Calculations on an O atom (of a hydroxyl; neighbours Ga at 1.84 Å (which has 4 O), Zn at 2.00 Å (4 O); H at 0.982 Å; 0.98 Å from the defect) at interstitial H (charge +1; as a hydroxyl; nearest metals Ga at 2.3 Å, Zn at 2.6 Å, Zn at 2.8 Å, Ga at 3.3 Å and In at 3.5 Å) in a-InGaZnO4 (low density, 5.24 g/cc) with r2SCAN (remark: not checked against measurements; a learned potential made the glass; without the cell's charged background, about 0.2 eV higher per unit of positive charge; with the core hole its sign may differ) yield an initial-state contribution to the O 1s binding energy shift from the average over O atoms in the defect-free film of 0.90 eV and an initial-state O 1s core-level shift (CLS) from the same atom's binding energy in the pristine structure of 1.26 eV.